Computed values

SiCl<sub>4</sub> [#217], on the lattice of SiBr4 | M06-2X | computed E<sub>g</sub> (direct) 10.10 eV | median optical transition energy 15.36 eV
Sc<sub>3</sub>BiO [#221] | HSE | computed bandgap energy 0.00 eV
Ba<sub>3</sub>ScFe<sub>2</sub>O<sub>9</sub> [#164] | CHGNet 0.3.0 (machine-learned potential) | lowest zone-center optical phonon frequency (negative if imaginary) -114.9 cm-1
Pb2NiF6 [P-3m1] | r²SCAN (remark: doubtful) | directionally averaged hole effective mass (harmonic mean) 6.958 m₀